First-principles data

Q: What does r2SCAN give for a (001)-oriented ZrGeTe surface (space group P4/nmm, No. 129)?
A: The work function is 4.77 eV.

Q: What does r2SCAN give for LiNb2O4H (space group R-3m)?
A: The volume is 9.4 Å³ per atom.

Q: What does r2SCAN+rVV10 give for Be2ReO(OH)N2 (space group Pmn21, No. 31)?
A: The volume is 7.8 Å³ per atom.

Q: What does r2SCAN give for Ti2NbIn2N2 (space group R3m, No. 160)?
A: The shear modulus is 60 GPa and the Young's modulus is 159 GPa.

Q: What does r2SCAN+rVV10 give for In9RhTe8 (space group R-3)?
A: The formation energy is -0.35 eV per atom.

Q: What does r2SCAN give for Na2Y14IrO14I19 (space group P-1, No. 2)?
A: The volume is 26.6 Å³ per atom.

Q: What does r2SCAN give for Ti2AuN (space group P4/nmm)?
A: The volume is 13.4 Å³ per atom.

Task: estimate the r2SCAN result for TaCrB2 (space group Cmcm, No. 63).
Answer: magnetic moment 0.00 μB per atom

Task: estimate the HSE06 result for W2SeS3 (space group Pnma, No. 62).
Answer: computed least direct gap 2.06 eV and computed band gap with spin-orbit coupling 1.64 eV

Task: estimate the HSE06 result for Bi8In3IrTa3SbO28 (space group P1, No. 1).
Answer: formation energy -1.67 eV per atom

Task: estimate the PBEsol result for Hf6OsTe2 (space group P-62m).
Answer: mean surface energy of the equilibrium shape 1.45 J/m², share of the equilibrium shape on its main form of face 56 %, flatness of the equilibrium shape 1, elongation of the equilibrium shape 1.35, sphericity of the equilibrium shape 0.93 and formation energy of a 5 nm particle -0.243 eV per atom

Q: What does r2SCAN give for Ti6CuHgC3Bi (space group R3m, No. 160)?
A: The density is 7.61 g/cm³, the energy above competing phases is 102 meV/atom, the cohesive energy is 5.36 eV/atom and the states at Fermi level is 0.55 per eV per atom.

Q: What does revTPSS give for Cu2P (space group Fm-3m, No. 225)?
A: The density is 6.64 g/cm³ and the states at Fermi level is 0.38 per eV per atom.
As measured, Cu2P (phase not stated) has a density of 6.4 g/cm³.

Task: estimate the r2SCAN result for the (0001) surface of RbKTa2Te2O12 (space group P312) (remark: may be polar).
Answer: surface energy 0.85 J/m²

Task: estimate the r2SCAN result for half-Heusler HfRuSb.
Answer: bulk modulus 154 GPa

Q: What does r2SCAN give for Tb3H5Se2 (space group P63/mmc, No. 194)?
A: The formation energy is -1.31 eV per atom.

Q: What does r2SCAN give for RbInO2 (space group C2/c, No. 15)?
A: The computed band gap is 2.33 eV.

Task: estimate the HSE06 result for SiO(SO4) (space group P212121, No. 19).
Answer: computed least direct gap 6.40 eV

Q: What does r2SCAN+rVV10 give for a (20-1)-oriented Sb3AsS4Br3Cl surface (space group P1, No. 1)?
A: The surface energy is 0.21 J/m².

Task: estimate the r2SCAN result for ScPtAl (space group Imma, No. 74).
Answer: mean energy of a set of vacancies 1.74 eV

Task: estimate the r2SCAN result for Pt2Ge3 (space group Pnma, No. 62).
Answer: volume 17.6 Å³ per atom

Task: estimate the HSEsol result for Cs17Pr18AgS36 (space group P3m1, No. 156).
Answer: density 4.54 g/cm³ and energy above competing phases 5 meV/atom

Task: estimate the r2SCAN result for ThTc2 (space group P63/mmc).
Answer: shear modulus 13 GPa and Young's modulus 37 GPa

Task: estimate the r2SCAN result for LiSiAsTe (space group Pca21, No. 29).
Answer: volume 25.2 Å³ per atom